Calculated properties

When the recoil ejection of SiF from the surface of Si(110):H (1 H per top Si) after H → F exchange at 0.8 sites/nm² (1.25 nm² cell, 0 K, one simulation of a 10.1 eV kick along the outward normal to the whole SiF unit, which is anchored by 3 Si-Si bonds and whose Si sits 1.31 Å below the top atom) is calculated with r2SCAN molecular dynamics, the restoring force on SiF at 8.34 fs is 3.21 eV/Å, the restoring force on SiF at 17.1 fs is 4.12 eV/Å, the restoring force on SiF at 27.6 fs is 4.07 eV/Å, the restoring force on SiF at 39.6 fs is 2.71 eV/Å, the restoring force on SiF at 53.1 fs is 1.95 eV/Å and the restoring force on SiF at 71.1 fs is 1.14 eV/Å.